{"formula": "EuC2(100) slab", "sg": "I4/mmm, No. 139", "case": "film thickness 7.6 Å", "xc": "HSE06 hybrid DFT", "computed band gap [eV]": 0.00}
{"formula": "SnCoGe", "sg": "F-43m", "case": "(110) surface, 18.7 Å film", "xc": "HSE06 hybrid DFT", "computed band gap [eV]": 0.00}
{"formula": "Fe3Sr2BaO9", "sg": "P-3m1, No. 164", "xc": "HSE06 hybrid DFT", "computed band gap [eV]": 0.00}
{"formula": "RbNaMgO2", "case": "(001) film, about 9 Å thick (on the ordered crystal's own axes), with Tl for the outermost Rb", "xc": "HSEsol+SOC", "computed band gap [eV]": 3.13}